Within PBEsol at r2SCAN's lattice, a Hᵢ-Ge_Si pair in elemental silicon (Si) (net charge +1, approximate point group C3v) (remark: the structure may be metastable in r2SCAN) is found to have a bond length H-Si (at the defect, 64-site cell, one k-point) of 1.575 Å.
An Oᵢ-Hᵢ pair in zinc-blende Si₀.₅Ge₀.₅ (No. 216) (alloy with long-range order, defect charge -1, defect symmetry Cs) was studied in HSE06 at r2SCAN's lattice, where its bond length H-Si (at the defect, 64-site cell, one k-point) equals 1.607 Å and its bond length O-Si (at the defect, 64-site cell, one k-point) equals 1.635 Å.
Within r2SCAN meta-GGA, interstitial H next to interstitial H in HfSiO4 (I41/amd) (charge -2, C2 symmetry) is found to have a bond length H-Si (the 2nd shortest at the defect) of 1.564 Å, a bond length H-Si (the shortest at the defect) of 1.563 Å and a net spin moment of 0 μB.
A Hᵢ-O_N pair in sinoite (disilicon dinitride oxide) (C1-symmetric defect with net charge 0) was studied in RPBE at r2SCAN's lattice, where its bond length H-Si (at the defect) equals 1.461 Å and its mean distance from O to 2 Si neighbours (for the defect's O) equals 1.647 Å.
Within HSE06 at r2SCAN's lattice, O on C's site next to interstitial H in 4H-SiC (P63mc) (4H polytype, charge +1, C1 symmetry) (remark: the structure may be metastable in r2SCAN) is found to have a bond length H-Si (the shortest at the defect) of 1.482 Å and a mean distance from O to 2 Si neighbours (for the defect's O) of 1.770 Å.
A Hᵢ-Si_N pair in β-trisilicon tetranitride (0 charge state, slightly distorted from Cs to C1 symmetry) was studied in PBEsol at r2SCAN's lattice, where its bond length H-Si (at the defect) equals 1.497 Å.
A Hᵢ-Zr_Si pair in α-quartz silicon dioxide (No. 154) (C1-symmetric defect with net charge -1) was studied in PBEsol at r2SCAN's lattice, where its bond length H-Si (at the defect, 72-site cell, one k-point) equals 1.705 Å.
A Hᵢ-Si_Hf pair in ordered Hf₀.₅Zr₀.₅O₂ (No. 7) (orthorhombic (polar), alternately stacked (001) planes of Hf and Zr, defect charge -1, C1 point symmetry) was studied in PBEsol at r2SCAN's lattice, where its bond length H-Si (at the defect) equals 1.424 Å.